Calculated properties

When a Cr_In center in bixbyite In2O3 (charge +1, spin 1, on the In site with 6 O at a mean 2.19 Å, about C2 symmetry, nucleus: In with 6 O at 2.12 to 2.32 Å, 3.82 Å from the atom with the most spin, mean of 2 alike) is calculated with DFT-HSE06, the NQCC of ¹¹⁵In is 210 MHz, the EFG asymmetry parameter η is 0.53, the integrated spin magnetization in the atom's Voronoi volume is 0.002 electrons, the atomic s spin population ρs (PAW sphere) is 0.001 electrons and the integrated p spin density inside the atomic PAW sphere is 0.001 electrons.